Calculated properties

We ran GGA-PBE on a neutral O monovacancy (V(O)) in dicopper oxide (space group Pn-3m) (in the oxygen-rich limit, using a cell of 24 atoms) (remark: doubtful: it includes the strain energy of another functional's geometry) and found that its E_form is 1.1 eV.
We ran MACE-MPA-0+D3(BJ) (machine-learned potential) on a neutral Li monovacancy (V(Li)) (next to 8 Li) in trilithium arsenide (space group Fm-3m) (in the lithium-rich limit, using a cell of 64 atoms) and found that its E_form is 0.7 eV.
When a neutral Mg monovacancy (V(Mg)) (site 6 of 7) in SnMg14Li (space group Amm2) (supercell size: 32 atoms, reference: pure elements) is calculated with PW91 (remark: doubtful: it includes the strain energy of another functional's geometry), the E_form is 0.5 eV.
We ran r2SCAN+rVV10 on a neutral Cd-on-Pb antisite defect (Cd(Pb)) in CdPbI4 (space group P3m1) (supercell size: 24 atoms, reference: pure elements) (remark: doubtful: it includes the strain energy of another functional's geometry) and found that its E_form is 0.1 eV.